At the r²SCAN level, the (121) surface of Rh5Si3 in Pbam shows a γ_surf of 2.03 J/m². According to r²SCAN, the (221) face of Lu₃HfPt₄Sn₄ in P-43m has a γ_surf of 1.48 J/m². According to r2SCAN+rVV10, the (111) surface of Tl2Mg8Te9 in Pm-3m has a γ_surf of 0.30 J/m². According to r²SCAN, the (101) face of sellaite (MgF₂) has a γ_surf of 0.90 J/m². At the r²SCAN level, the (10-11) face of MoIr in P-6m2 shows a γ_surf of 3.00 J/m². According to r²SCAN, the (101) face of Cd₂ZnO₃ in Imm2 has a γ_surf of 1.17 J/m². At the r²SCAN level, the (100) face of CoScTe in F-43m (spin polarisation off) shows a γ_surf of 1.47 J/m². At the r2SCAN+rVV10 level, the (310) face of Ac₅InTe₄ in I4/m shows a γ_surf of 0.61 J/m². At the r²SCAN level, the (110) face of LiCuIn₂Te₄ in I-4 shows a γ_surf of 0.34 J/m². According to r²SCAN, the (102) face of Cu₂SCl in I-42d has a γ_surf of 0.34 J/m². At the r²SCAN level, the (01-11) face of Rb₂Mo₂O₇ in P-3m1 shows a γ_surf of 0.20 J/m². At the r²SCAN level, the (10-16) face of AlSi₃C₃N in P3m1 (remark: may be polar) shows a γ_surf of 3.26 J/m². According to r²SCAN, the (10-11) surface of Sr2Pb3Si3O11 in P-6 (remark: may be polar) has a γ_surf of 0.75 J/m². According to r²SCAN, the (10-11) surface of CaZn2N2 in P-3m1 has a γ_surf of 1.17 J/m². At the r²SCAN level, the (211) face of ScMgZn₂ in Fm-3m shows a γ_surf of 1.40 J/m². According to r²SCAN, the (211) face of CoNiBe₂ in I4/mmm (spin polarisation off) has a γ_surf of 3.28 J/m².